First-principles data

[DFT-r2SCAN] MgVAs2 (space group P63/mmc) (remark: doubtful: it includes the strain energy of another functional's geometry): formation energy per atom = -0.5 eV/atom
[rev-vdW-DF2] GST124 (GeSb₂Te₄), isolated sheet, two layers, turned 180°, Te over Sb (remark: doubtful): work function φ = 4.4 eV